HISS gives the (001) surface plane of Ta2Cr (space group I4/mmm, no. 139) (d_slab = 4.8 Å) a density of states within about 0.2 eV of the Fermi level of 0.511 states/eV per atom.
r2SCAN meta-GGA gives the (11-20) surface plane of Co3Pd2Ni3 (space group R3m, no. 160) (d_slab = 5.1 Å) a density of states within about 0.2 eV of the Fermi level of 0.764 states/eV per atom, a spin polarisation near the Fermi level of -62.01 % and a largest spin moment on one atom of 2.137 μB.
OFR2 gives the (110) surface plane of CaY2Cu (space group P4/mmm, no. 123) (d_slab = 12.4 Å) a density of states within about 0.2 eV of the Fermi level of 0.996 states/eV per atom.
r2SCAN+SOC predicts that the (010) surface plane of MgYRh (space group Pnma, no. 62) (d_slab = 8.1 Å) (remark: doubtful) has a density of states within about 0.2 eV of the Fermi level of 0.503 states/eV per atom.
r2SCAN+SOC predicts that Pd6Sb2P (space group P-62m, no. 189) has a density of states within about 0.2 eV of the Fermi level of 0.539 states/eV per atom.
HLE17 predicts that HfNb2N (space group P4/nmm, no. 129) has a density of states within about 0.2 eV of the Fermi level of 0.877 states/eV per atom.
DFT (PBEsol) gives the (001) surface of VNbO4 (space group P2/c) (7.5 Å film) a density of states within about 0.2 eV of the Fermi level of 0.326 states/eV per atom, a spin polarisation near the Fermi level of 95.96 % and a largest spin moment on one atom of 1.508 μB.
r2SCAN meta-GGA gives the (010) surface plane of InSbTe4 (space group C2/m, no. 12) (d_slab = 8.6 Å) a density of states within about 0.2 eV of the Fermi level of 0.433 states/eV per atom.
HSE06 hybrid DFT predicts that the (101) surface plane of LaSc5Rh4 (space group P4/mmm, no. 123) (d_slab = 12.6 Å) (remark: doubtful) has a density of states within about 0.2 eV of the Fermi level of 0.439 states/eV per atom.
r2SCAN meta-GGA gives the (11-20) surface plane of Ti4SbN2S (space group P-6m2, no. 187) (d_slab = 7.9 Å) a density of states within about 0.2 eV of the Fermi level of 0.524 states/eV per atom.
DFT (PBEsol) gives the (100) surface plane of PdCuIn4 (space group I422, no. 97) (d_slab = 13.2 Å) a density of states within about 0.2 eV of the Fermi level of 0.443 states/eV per atom.
vdW-DF3-opt2 gives Mg3Sc3CuGe2 (space group P-62m) a density of states within about 0.2 eV of the Fermi level of 0.397 states/eV per atom.